Simulation summary

At the PBEsol level, LaNiRhSn2 (P4/nmm) (remark: without LO-TO splitting) shows an ω_max(Γ) of 241 cm⁻¹.
According to r²SCAN+D3(BJ), a neutral indium vacancy defect (Vac_In) (site 2 of 6) in In6AlPSb6 (No. 1) (vs. pure elements, 28 atoms/cell) (remark: doubtful) has a formation energy of 3.11 eV.
At the HSE06 level, PtPd2Al (No. 140) shows a computed E_gap of 0.00 eV.
According to vdW-DF, a cadmium-on-zinc substitution (Cd_Zn) in MgHg2Zn2Se5 (No. 119) (site fraction 1/10) (remark: doubtful: it includes the strain energy of another functional's geometry) has a substitution energy E_sub of 0.07 eV.
At the HSE06 level, VZn7 (No. 225) shows a DOS near EF (about ±0.4 eV) of 0.260 states/eV per atom.
At the r²SCAN level, a chromium-on-boron substitution (Cr_B) in zincblende boron nitride (site fraction 1/27) shows an a of 3.650 Å, an average of the 4 shortest interatomic distances from the doping site of 1.806 Å and a relative change in mean atomic volume of 3.343 %.
At the PBEsol level, Cd25Fe2S27 (No. 44) (closely spaced dopants) (remark: doubtful: the moment doesn't fit the electron count, so bands are partly filled on this k-mesh) shows a total spin moment per cell of 8.75 μ_B and a maximum site-projected spin moment of 3.442 μ_B.
At the SevenNet-l3i5+D3(BJ) (machine-learned potential) level, an indium-on-cadmium substitution (In_Cd) in ordered Cd0.25Zn0.75Te (No. 160) (site fraction 1/4) shows a substitution energy E_sub of -0.01 eV.
According to PET-OMat-S (machine-learned potential), a neutral tellurium-on-zinc antisite (Te_Zn) (site 2 of 5) in ordered ZnS0.6Te0.4 (No. 8) (vs. pure elements, 30 atoms/cell) has a formation energy of 2.92 eV.
According to HSE12s, the (101) face of Ba2CaCu2ZnO6 (No. 123) (11.0 Å thick) (remark: doubtful) has a work function φ of 3.32 eV.
At the r²SCAN level, the (10-10) surface of GaAl2C (P63/mmc) (13.2 Å film) shows a work function φ of 3.95 eV.
At the LDA level, a sheet of GeSeTe (P3m1) (1 layer) shows a DOS near EF (about ±0.2 eV) of 0.591 states/eV per atom.